Within r2SCAN+rVV10, KNa2CrO4(100) [I-42m] (11.5 Å thick film) is found to have a net moment of 0.1 μB per atom.
The (100) surface of Rb2NiCl5 [I4mm] (14.1 Å film) was studied in HSE06 hybrid DFT, where its net moment equals 0.1 μB per atom.
The (100) surface of BaCoTe2O8 [C2/m] (8.5 Å film) was studied in GGA-PBEsol, where its net moment equals 0.2 μB per atom.
Within GGA-PBEsol, the (001) surface of Co2Cu2Al [I4/mmm] (21.3 Å film) is found to have a net moment of 0.3 μB per atom.
Mn3Fe3Co [R3m] was studied in r2SCAN meta-GGA (remark: not the ground state), where its net moment equals 3.1 μB per atom.
Within r2SCAN meta-GGA, L21 GdAu2In(110) (9.8 Å thick film) is found to have a net moment of 1.8 μB per atom.
PtPd3Ni4(100) [I4/mmm] (7.5 Å thick film) was studied in GGA-PBEsol, where its net moment equals 0.6 μB per atom.
CrCo4(110) [I4/m] (11.6 Å thick film) was studied in r2SCAN meta-GGA (remark: doubtful), where its net moment equals 1.6 μB per atom.